Simulation summary

formula; functional; remark; result
Sc5Ge3(0001)/GaAs(111)B; r2SCAN+rVV10 with HSE06 band edges; this method failed a lab check: a barrier's change between two metals on one substrate; "electron Schottky barrier 0.53 eV; hole Schottky barrier 0.78 eV"
amorphous SiO2/largely crystalline HfO2 with a mixed oxide layer of 75% Ac and 25% Pb; r2SCAN meta-GGA; a learned potential made the glass; "ΔVt -0.815 V; increase in stack thickness 3.296 Å; ΔE per cation vs. crystalline oxide -0.525 eV"
film of TaN(10-10) [P-62m] on LuNbO4(110); r2SCAN+rVV10; this method failed a lab check: work of separation; interface separation energy 2.37 J/m^2
film of tetragonal ZrO2(100) on Si(100); r2SCAN+rVV10; -; "interface separation energy 1.53 J/m^2; shortest interatomic distance across the interface 1.70 Å; potential step due to the interface dipole -1.87 eV"
film of NbRu(111) on Sr(10-11); r2SCAN+rVV10; -; "interface separation energy 2.92 J/m^2; shortest interatomic distance across the interface 3.16 Å; work function difference (film minus the substrate) 1.85 eV"
film of NaF(100) on Cu2CdGeS4(110); r2SCAN+rVV10; -; "interface separation energy 0.27 J/m^2; shortest interatomic distance across the interface 2.31 Å; potential step due to the interface dipole -1.15 eV"
Ru2Si on Si(110), with segregated Pd; r2SCAN with HSE06 band edges; this method failed its lab check; "electron Schottky barrier 0.64 eV; hole Schottky barrier 0.48 eV"
film of CuPd(110) on Al2O3(01−12) (corundum structure); r2SCAN+rVV10; this method failed a lab check: a work of adhesion's change between two substrates; "work of interfacial separation per unit area 1.31 J/m^2; W_adh (upper limit 2 × metal surface energy) 1.31 J/m^2; wetting angle θ 109 degrees"
TmAu(110)/AlInAs2(100) [zincblende (110)]; r2SCAN+rVV10 with HSE06 band edges; "this method failed a lab check: a barrier's change between two metals on one substrate; 4f levels left out"; "electron Schottky barrier 0.53 eV; hole Schottky barrier 0.87 eV"
NaSbO3/LaAlxSc1−xO3 (x = 0.5) heterojunction on NaSbO3(001); a dielectric-dependent hybrid+SOC; this method failed a lab check: barrier for electrons; barrier height for electrons going from the first layer to the second layer 2.703 eV
R32 Ni3S2(21-31) on R-3m RbDyS2(10-14); r2SCAN+rVV10; this method failed a lab check: work of separation; interface separation energy 0.80 J/m^2
film of TiN(001) on MgTiO3(10−14) (ilmenite structure); r2SCAN+rVV10; -; interfacial separation 1.88 Å
film of Mo(110) on LiAlO2(100) (γ-LiAlO2 structure); r2SCAN+rVV10 with HSE06 band edges; -; electron Schottky barrier 2.16 eV
I4122 CdAs2(100) on R-3c InBO3(10-14); r2SCAN+rVV10 with HSE06 band edges; -; "barrier height for holes going from the film to the substrate 3.42 eV; barrier height for electrons going from the substrate to the film -0.43 eV"
In0.9375Al0.0625As0.125P0.875/In0.625Al0.375As0.875P0.125 on InP(001); HSE06+SOC; -; "barrier height for electrons going from the first layer to the second layer 0.069 eV; barrier height for holes going from the first layer to the second layer -0.171 eV; calculated Eg(first layer) 1.362 eV; calculated Eg(second layer) 1.259 eV"
InxGa1−xP (x = 0.4375)/GaAs1−xPx (x = 0.125) heterojunction on GaAs(001); HSE06+SOC; -; "barrier height for electrons going from the first layer to the second layer -0.127 eV; barrier height for holes going from the first layer to the second layer -0.427 eV; calculated Eg(first layer) 1.955 eV; calculated Eg(second layer) 1.401 eV"